First-principles data

Calculations on monoclinic Mo1 V5 (100) (#12) (11.0 Å film) with r2SCAN yield a work function of 3.9 eV.
Calculations on tetragonal Co1 Fe4 Si1 (110) (#123) (7.9 Å film) with PBEsol yield a work function of 4.9 eV.
With r2SCAN, we obtain for orthorhombic As2 Co1 Cr1 (100) (#31) (6.9 Å film) a work function of 4.8 eV.
With HSE06, we obtain for tetragonal Co2 Ge2 Zr1 (100) (#139) (5.7 Å film) a work function of 4.4 eV.
Calculations on tetragonal Ir1 Ru1 (110) (#141) (6.7 Å film) with PBEsol yield a work function of 4.6 eV.
With r2SCAN, we obtain for the (100) surface of Au3Ag2In (Pmmn) (9.6 Å film) a work function of 4.8 eV.
Calculations on trigonal Li3 Pr1 Sb2 (10-10) (#164) (3.9 Å film) with PBEsol+U+SOC yield a work function of 3.2 eV.
With HSE06, we obtain for cubic ZrPt3 (111) (4.6 Å film) a work function of 5.1 eV.
Calculations on tetragonal Al2 Ni2 Y1 (100) (#139) (6.0 Å film) with r2SCAN yield a work function of 3.9 eV.
Calculations on the (10-10) surface of Mg3Pd4Al2 (P-3m1) (11.3 Å film) with r2SCAN+rVV10 yield a work function of 3.9 eV.
Calculations on the (0001) surface of Mo3InS3 (P63/m) (6.6 Å film) with SCAN+rVV10 (remark: doubtful) yield a work function of 4.6 eV.
With HSE06, we obtain for As_Se in a sheet of Ge1 S1 Se1 (5.56% As) (remark: doubtful) a work function of 3.9 eV.